At the r2SCAN+D3(BJ) level, Au2RbK2CsP2 (Pm, no. 6) ((001)-plane biaxial strain: +1%) shows an E_strained − E_unstrained of 0.448 meV atom⁻¹ and an average in-plane normal stress (+ tensile, − compressive) of 0.236 GPa.
At the LDA level, CaO2 (Immm) (-2.25% biaxial strain in the (100) plane, other dimensions held) shows an E_strained − E_unstrained of 10.04 meV atom⁻¹ and an average in-plane normal stress (+ tensile, − compressive) of -6.282 GPa.
At the SCAN+rVV10 level, rhombohedral Al4C3 (R-3m) (+1.5% biaxial strain in the (11-20) plane, other dimensions held) shows an E_strained − E_unstrained of 6.559 meV atom⁻¹ and an average in-plane normal stress (+ tensile, − compressive) of 6.052 GPa.
According to LDA, Cu2CaSiS4 (I-42m, no. 121) (uniaxially strained by +1.6% along [100], zero transverse strain) has an E_strained − E_unstrained of 1.803 meV atom⁻¹ and a longitudinal stress in uniaxial tension (+) or compression (−) of 1.894 GPa.
At the r2SCAN+rVV10 level, the tungsten molybdenum selenide WMo3Se8 (P-6m2, no. 187) (uniaxially strained by +1.5% along [11-20], zero transverse strain) shows an E_strained − E_unstrained of 2.641 meV atom⁻¹ and a longitudinal stress in uniaxial tension (+) or compression (−) of 2.682 GPa.
At the SOGGA level, Sn2Mg2P3As (C2, no. 5) ((001)-plane biaxial strain: +1.5%) shows an E_strained − E_unstrained of 3.028 meV atom⁻¹ and an average in-plane normal stress (+ tensile, − compressive) of 1.286 GPa.
At the HSE06 level, Sn2AsS (R-3m) (-3.6% uniaxial strain along [11-20]) (remark: doubtful) shows an E_strained − E_unstrained of 4.167 meV atom⁻¹.
According to PBEsol, Al2InNAs2 (P3m1, no. 156) ((0001)-plane biaxial strain: +3%, cell clamped out of plane) has an E_strained − E_unstrained of 20.09 meV atom⁻¹ and an average in-plane normal stress (+ tensile, − compressive) of 5.115 GPa.
At the PBEsol level, Al5GaSbAs5 (P3m1, no. 156) ((0001)-plane biaxial strain: -3%) shows an E_strained − E_unstrained of 21.36 meV atom⁻¹ and an average in-plane normal stress (+ tensile, − compressive) of -4.997 GPa.
According to MACE-MPA-0 (machine-learned potential), hexagonal WSi2 (P6222) (+1% uniaxial strain along [1-100]) has an E_strained − E_unstrained of 1.923 meV atom⁻¹ and a longitudinal stress in uniaxial tension (+) or compression (−) of 4.549 GPa.
At the PET-OMat-S (machine-learned potential) level, the magnesium copper gallium selenide Mg2CuGaSe4 (I-42m, no. 121) (uniaxially strained by +2.4% along [110], zero transverse strain) shows an E_strained − E_unstrained of 3.673 meV atom⁻¹ and a longitudinal stress in uniaxial tension (+) or compression (−) of 1.927 GPa.
According to PET-OMat-S (machine-learned potential), the vanadium cobalt silicide VCoSi (F-43m, no. 216) ((001)-plane biaxial strain: +0.8%) has an E_strained − E_unstrained of 1.724 meV atom⁻¹ and an average in-plane normal stress (+ tensile, − compressive) of 2.619 GPa.
According to PET-MAD-S 1.6 (machine-learned potential), Al2PAs (P-4m2, no. 115) (ε_[001] = +2.4%, uniaxial) has an E_strained − E_unstrained of 3.175 meV atom⁻¹ and a longitudinal stress in uniaxial tension (+) or compression (−) of 1.978 GPa.
At the PET-MAD-S 1.6 (machine-learned potential) level, rock salt cadmium(II) selenide ((001)-plane biaxial strain: +2%, cell clamped out of plane) shows an E_strained − E_unstrained of 7.849 meV atom⁻¹ and an average in-plane normal stress (+ tensile, − compressive) of 2.584 GPa.
According to PBEsol, the barium hafnium oxide Ba4Hf3O10 (I4/mmm, no. 139) ([100]–[001] shear strain: +1.5%) has an E_strained − E_unstrained of 0.661 meV atom⁻¹ and a τ of 0.929 GPa.
At the PET-MAD-S 1.6 (machine-learned potential) level, Al2GaB2N5 (Cm, no. 8) ([001]–[010] shear strain: +5.4%) shows an E_strained − E_unstrained of 13.75 meV atom⁻¹ and a τ of 9.294 GPa.